crystal & symmetry & case & functional & result & experiment \\
\hline
tetragonal Ni$_{9}$ZnSb$_{2}$ & P4/mmm, no. 123 & - & DFT (r2SCAN) & a-axis lattice constant 3.656 Å; c lattice constant 10.81 Å; volumetric mass density 9.622 g/cm^3; average nearest-neighbor distance ⟨d$_{NN}$⟩ 2.532 Å & - \\
tetragonal In$_{2}$NP & P4/nmm, no. 129 & at 2 GPa & vdW-DF & volume per atom 19.4 A^3/atom & - \\
trigonal S & P3$_{2}$21, no. 154 & at 1 GPa & OFR2 & electron band mass 0.74 mₑ & - \\
cubic HfPdNiAl & F-43m, no. 216 & - & SevenNet-0 (machine-learned potential) & formation energy -0.72 eV atom⁻¹ & - \\
rhombohedral SnB$_{2}$TiO$_{6}$ & R-3, no. 148 & - & DFT (PBEsol) & volume per atom 11.0 A^3/atom & - \\
Zr3W2 & I4/mmm & on the lattice of Ta3W2 & DFT (r2SCAN) & bulk elastic modulus 215 GPa & - \\
TaS2 & Fmm2 & started as Cmm2 & r2SCAN+D3(BJ) & volumetric mass density 6.898 g/cm^3; average nearest-neighbor distance ⟨d$_{NN}$⟩ 2.464 Å; a-axis lattice constant 3.328 Å; unit-cell edge length b 12.36 Å; c lattice constant 5.736 Å; minimum distance from Ta to any other atom 2.464 Å & TaS2 (phase not stated): density 6.86 g/cm³ \\
Rb2CdSiTe4 & I-42m & - & DFT (PBEsol) & bulk elastic modulus 18 GPa & - \\